Computed values

1. IGZO (space group P2/m, No. 10), nearest-neighbor Vac_{O}–N_{O} pair, ordered-cation model, O site with local environment Ga×2, Zn×2, mean 1.99 Å, and O site with local environment Ga×2, Zn×2, mean 2.03 Å, N↑ − N↓ equivalent to 1 μB at q = 0 and 0 μB at q = -1: DD-r2SCAN (remark: one charge is never the lowest (negative U); such values missed their lab check) vertical absorption energy for exciting an electron from the defect at charge -1 to the conduction band 1.80 eV, vertical transition energy for radiative hole capture, initial charge state -1 2.28 eV
2. β-gallium oxide, Fe_{Ga}, 6-fold O-coordinated Ga site, mean distance 2.00 Å, total magnetic moment 5 μB for q = 0 and 4 μB for q = -1: DD-r2SCAN (remark: this level is far from its measurements; such values missed their lab check) vertical absorption energy for exciting an electron from the defect at charge -1 to the conduction band 2.02 eV
3. m-hafnium oxide, Sr_{Hf}, spin state with total moment 1 μB for defect charge -1 and 0 μB for defect charge -2: HSE06 hybrid DFT (remark: one charge is never the lowest (negative U); the host also self-traps holes; such energies were too low in their lab check) E_opt (vertical), hole photoionization to the valence band from charge -1 2.76 eV
4. β-silicon nitride (space group P6₃/m, No. 176), Nb_{Si}, spin state with total moment 2 μB for defect charge -1 and 1 μB for defect charge -2: HSE06 hybrid DFT (remark: such energies were too low in their lab check) vertical absorption energy for exciting an electron from the defect at charge -2 to the conduction band 1.86 eV, vertical transition energy for radiative hole capture, initial charge state -2 3.91 eV